First-principles data

crystal, space group, theory, remark, highest-frequency Γ mode without LO–TO splitting [1/cm]
SrAu3Si2, C2/m, DFT (PBEsol), without LO-TO splitting, 396
Sc3AsTe3, P21/m, DFT (PBEsol), without LO-TO splitting, 264
trigonal zirconium palladium oxide (ZrPd₂O₆), "P3̄1m, #162", DFT (PBEsol), without LO-TO splitting, 717
CaAuBi2, I4/mmm, DFT (PBEsol), without LO-TO splitting, 173
monoclinic barium gallium silicide (Ba₃Ga₄Si₂), "C2/m, #12", PET-OMat-S (machine-learned potential), without LO-TO splitting, 295
Zr2PdZn2, P4/mbm, DFT (r2SCAN), without LO-TO splitting, 265
Cd4HgS4Se, Cm, PET-MAD-S 1.6+D3(BJ) (machine-learned potential), without LO-TO splitting, 292
orthorhombic ordered Cd₀.₆Hg₀.₄Te, "Imm2, #44", DFT (PBEsol), without LO-TO splitting, 150
orthorhombic Al₃Ga₂As₄Sb, "Imm2, #44", PET-MAD-S 1.6 (machine-learned potential), without LO-TO splitting, 380
tetragonal intermetallic Mg₄TiPt₅, "P4/mmm, #123", DFT (PBEsol), without LO-TO splitting, 321
tetragonal intermetallic Sc₅Pt₄Zn, "P4/mmm, #123", PET-OMat-S (machine-learned potential), without LO-TO splitting, 282
tetragonal niobium selenide (Nb₅Se₂), "I4/mmm, #139", rVV10, without LO-TO splitting, 225
orthorhombic FeGeOS, "P2₁2₁2₁, #19", DFT (PBEsol), without LO-TO splitting, 570
tetragonal K₅HBr₄, "I4/mmm, #139", DFT (PBEsol), without LO-TO splitting, 562
tetragonal copper tin antimonide (CuSnSb₂), "I4̄2d, #122", DFT (PBEsol), without LO-TO splitting, 215
tetragonal intermetallic PdNi₄Cu₄, "I4/mmm, #139", MACE-MPA-0 (machine-learned potential), without LO-TO splitting, 246
tetragonal titanium molybdenum nitride (Ti₄MoN₄), "I4/m, #87", DFT (PBEsol), without LO-TO splitting, 647
rhombohedral intermetallic Au₃ZnSn₃, "R3̄, #148", PET-OMAD-S (machine-learned potential), without LO-TO splitting, 156
MnFe2Co3, P4/mmm, MACE-MPA-0 (machine-learned potential), without LO-TO splitting, 258
trigonal Ga₄NP₂Sb, "P3m1, #156", MACE-MPA-0 (machine-learned potential), without LO-TO splitting, 484
trigonal iron nickel telluride (FeNiTe), "P3̄m1, #164", DFT-LDA, without LO-TO splitting, 276
hexagonal niobium palladium silicide (NbPdSi), "P6̄2m, #189", PET-OMat-S (machine-learned potential), without LO-TO splitting, 348
K2AgVCl6, P-3m1, SevenNet-0 (machine-learned potential), without LO-TO splitting, 273
monoclinic intermetallic Nb₈V₂Mo, "C2/m, #12", MACE-MPA-0 (machine-learned potential), without LO-TO splitting, 215
tetragonal ordered Hf₁.₅Zr₀.₅Pd, "P4mm, #99", PET-OMAD-S (machine-learned potential), without LO-TO splitting, 191
hexagonal lanthanum chromium aluminum germanide (La₃CrAl₃Ge₂), "P6̄2m, #189", SevenNet-l3i5 (machine-learned potential), without LO-TO splitting, 234
monoclinic Mn₂La₂CGe₂, "C2/m, #12", DFT (PBEsol), without LO-TO splitting, 780
monoclinic LaBS₃, "P2₁/m, #11", SevenNet-0 (machine-learned potential), without LO-TO splitting, 764
ThRh2B2C, I4/mmm, DFT (PBEsol), without LO-TO splitting, 1228
Sc5CuZn4, P4/mmm, PET-MAD-S 1.6 (machine-learned potential), without LO-TO splitting, 226
triclinic nickel tin arsenide (Ni₈SnAs₂), "P1̄, #2", DFT (PBEsol), without LO-TO splitting, 332
orthorhombic intermetallic AuCu₄, "Immm, #71", DFT (PBEsol), without LO-TO splitting, 233